First-principles data

ωB97X-D3(BJ) predicts that gaseous HfCp2Br2 (name: dibromobis(cyclopentadienyl)hafnium) has a cyclopentadienyl–hafnium–cyclopentadienyl angle of 129 degrees.